Simulation summary

Compound	Space group	Case	Method	Remark	E_vac − E_VBM (semilocal DFT) [eV]	Electron affinity E_ea calculated with a semilocal XC functional [eV]
Al7 N6 O2 Rb1(001) surface	No. 119	-	r2SCAN+rVV10	-	0.88	-3.25
CsBSe2	R-3c	(10-11) surface	r2SCAN	about 0.8 eV less on a face of like energy	5.23	2.42
Al1 As2 K1 Li1 Rb1(100) surface	No. 57	-	r2SCAN+rVV10	-	1.65	-0.59
ordered Mg0.75Cd0.25Te(110) surface	No. 215	against: water	r2SCAN+rVV10	-	6.01	3.60
O4 Pb1 Th1(010) surface	No. 29	-	r2SCAN+rVV10	from the mean of two faces 2.5 eV apart; a learned potential puts a cut that couldn't be used 0.11 J/m² lower	6.38	4.99
CsNaSi2	I41/acd	(001) surface	r2SCAN+rVV10	-	2.10	0.96
Ba6BiAl(BO3)6	R-3	(3-2-12) surface	r2SCAN+rVV10	about 0.6 eV less on a face of like energy	5.45	0.95
La2 O6 W1(102) surface	No. 19	against: GaAs	r2SCAN	about 0.5 eV more on a face of like energy	6.19	2.36